{"formula": "4H-silicon carbide", "case": "Si-site W (W(Si)), 4H structure, k site of the Si sublattice, charge state 0, 2S = 2, n_def = 1e20 cm⁻³, isotropic average", "xc": "r²SCAN + T-matrix and Boltzmann transport", "remark": "this method missed its lab check; leaves out scattering by the defect's spin or reorientation", "κ_lat at 300 K with the defects modeled as pure mass disorder [W/m·K]": 142, "lattice thermal conductivity at 300 K with defect scattering from force-constant changes only [W/m·K]": 258}